| compound | symmetry | theory | remark | result |
|---|---|---|---|---|
| RuCoAg2Al6 | P3m1 | r2SCAN | - | elastic constant C33 251.2 GPa; elastic constant C44 68.29 GPa; Poisson's ratio (Hill average) 0.265; longitudinal speed of sound in a polycrystal 6.278 km/s; transverse speed of sound in a polycrystal 3.551 km/s; elastic Debye temperature 468.3 K |
| Cu3Pt9Al4 | Amm2 | EAM (force field) | doubtful: it relaxed to a cell whose proportions differ from the given one's by over 8% | shear modulus (Hill average) 63.32 GPa; Young's modulus (Hill average) 173.3 GPa; Poisson's ratio (Hill average) 0.368; longitudinal speed of sound in a polycrystal 4.505 km/s; transverse speed of sound in a polycrystal 2.057 km/s; elastic Debye temperature 284.7 K |
| Al5P4Sb | R3m | HSE06 | - | theoretical band gap 0.54 eV |
| Ni5Ag2Sn | I4/mmm | optB88-vdW | doubtful: it includes the strain energy of another functional's geometry | formation energy 0.05 eV/atom |